First-principles data

am-InGaZnO4, O atom (bonded to 2 In and 2 Ga; 2.99 Å from the defect) at an O vacancy holding two H (charge +2; as one H on metal and a hydroxyl; the missing O was bonded to 3 In and 1 Zn; nearest metals In at 2.0 Å, In at 2.3 Å, In at 2.4 Å, Zn at 2.4 Å and Zn at 3.0 Å)
functional: LAK on r2SCAN geometries
remark: such values missed their lab check; a learned potential made the glass; the sign means little, as η is near 1
C_Q (e²qQ/h) of ¹⁷O: 1.85 MHz